Simulation summary

At the PBEsol level, orthorhombic Al$_{5}$N$_{3}$PAs (space group Imm2) (biaxial ε$_{∥}$ = -1%, (010) plane) shows an average volume per atom of 13.9 Å3/atom.
At the r2SCAN level, cubic In$_{4}$V (space group Im-3m) shows an average volume per atom of 25.3 Å3/atom.
At the HSE06+D3 level, cubic Xe (space group Im-3m) (at p = 0.5 GPa) shows an average volume per atom of 60.8 Å3/atom.
At the PBEsol level, orthorhombic Ru$_{6}$TiSi$_{5}$ (space group Cmmm) (+0.5% [010] uniaxial strain) shows an average volume per atom of 12.6 Å3/atom.